Calculated properties

PBEsol (partly with r2SCAN force constants) + T-matrix gives a tantalum-on-silicon substitution in beta-Si₃N₄ (space group P6₃/m) (net charge +1 e) (remark: not checked against measurements; the defect's scattering is probably a little low; a charged defect's resonance can depend on the cell's size; this method makes the pure crystal's conductivity far too high) a lowest resonant phonon-scattering frequency (sharp or broad, from the scattering phase shifts) of 3.1 THz.
PBEsol (partly with r2SCAN force constants) + T-matrix predicts that bromine on a lattice site in Si (charge state +2, 1 unpaired electron) (remark: not checked against measurements; leaves out scattering by the defect's spin or reorientation; from a small supercell, whose images affect the defect strongly) has a lowest resonant phonon-scattering frequency (sharp or broad, from the scattering phase shifts) of 2.1 THz.
r2SCAN + T-matrix gives Ni on C's site in 3C-SiC (space group F-43m) (neutral) (remark: not checked against measurements) a lowest resonant phonon-scattering frequency (sharp or broad, from the scattering phase shifts) of 3.4 THz.
PBEsol (partly with r2SCAN force constants) + T-matrix predicts that calcium on a lattice site in Ge (relaxed off-site Ca, interstitial–vacancy-like configuration, defect charge -2) (remark: not checked against measurements; from a small supercell, whose images affect the defect strongly; the host's gap nearly or wholly closes in this functional; rough, as an atom is too loosely held to be harmonic; sensitive to a small gap between the defect's levels) has a lowest resonant phonon-scattering frequency (sharp or broad, from the scattering phase shifts) of 1.1 THz.
r2SCAN + T-matrix gives a platinum-on-aluminum substitution in sapphire (Al₂O₃) (charge state -3, Pt relaxed off-center) (remark: not checked against measurements; the defect's scattering is probably a little low; a charged defect's resonance can depend on the cell's size) a lowest resonant phonon-scattering frequency (sharp or broad, from the scattering phase shifts) of 2.6 THz.
PBEsol (partly with r2SCAN force constants) + T-matrix predicts that an interstitial silicon atom in bixbyite In₂O₃ (space group Ia-3) (net charge +4 e) (remark: not checked against measurements; the defect's scattering is probably a little low; a charged defect's resonance can depend on the cell's size) has a lowest resonant phonon-scattering frequency (sharp or broad, from the scattering phase shifts) of 2.0 THz.
HSE06 (partly with r2SCAN force constants) + T-matrix predicts that Ba on Al's site in wurtzite AlN (space group P63mc) (charge -1) (remark: not checked against measurements; the defect's scattering is probably a little low; a charged defect's resonance can depend on the cell's size; from a small supercell, whose images affect the defect strongly) has a lowest resonant phonon-scattering frequency (sharp or broad, from the scattering phase shifts) of 2.6 THz.
HSE06 (partly with r2SCAN force constants) + T-matrix gives a vacancy on Ga's site in beta-Ga₂O₃ (charge state -3, on the octahedral gallium site) (remark: not checked against measurements; the defect's scattering is probably a little low; a charged defect's resonance can depend on the cell's size; a lower structure may have been missed; this charge state may not be the stable one) a lowest resonant phonon-scattering frequency (sharp or broad, from the scattering phase shifts) of 3.2 THz.
HSE06 (partly with r2SCAN force constants) + T-matrix gives scandium on a lattice site in C (space group Fd-3m) (net charge -1 e) (remark: not checked against measurements; from a small supercell, whose images affect the defect strongly) a lowest resonant phonon-scattering frequency (sharp or broad, from the scattering phase shifts) of 4.6 THz.
r2SCAN + T-matrix predicts that Co on Sn's site in rutile SnO2 (space group P42/mnm) (neutral, 1 unpaired electron) (remark: not checked against measurements; leaves out scattering by the defect's spin or reorientation) has a lowest resonant phonon-scattering frequency (sharp or broad, from the scattering phase shifts) of 4.5 THz.
PBEsol (partly with r2SCAN force constants) + T-matrix predicts that interstitial Ni in zinc-blende GeSi (space group F-43m) (ordered model, neutral) (remark: not checked against measurements; the real, disordered material conducts heat much less well; rough, as an atom is too loosely held to be harmonic) has a lowest resonant phonon-scattering frequency (sharp or broad, from the scattering phase shifts) of 1.6 THz.
r2SCAN + T-matrix gives a gold-on-indium substitution in zinc indium gallium oxide (ZnInGaO₄) (space group R3m) (ordered structure, +2 charge state) (remark: not checked against measurements; the defect's scattering is probably a little low; a charged defect's resonance can depend on the cell's size; the change in the bonds probably reaches beyond the atoms calculated; the real, disordered material conducts heat much less well) a lowest resonant phonon-scattering frequency (sharp or broad, from the scattering phase shifts) of 2.4 THz.